First-principles data

Within PBE0, OsS2 (Pnnm, no. 58) is found to have a calculated smallest valence-to-conduction band gap at the same k-point of 1.751 eV.
ordered K2Te0.5Se0.5 (P4/mmm, no. 123) was studied in PBEsol, where its bulk elastic modulus equals 16 GPa.